Computed values

Cs$_{3}$NbO$_{4}$ (Imm2, orthorhombic), ε$_{biax}$ = +1.5% in the (001) plane by DFT (r2SCAN) (remark: doubtful) → hole eff. mass (directional harmonic avg.) 5.073 m_0
KLiSn4Cl10 (I422) by DFT (r2SCAN) (remark: doubtful) → hole eff. mass (directional harmonic avg.) 1.247 m_0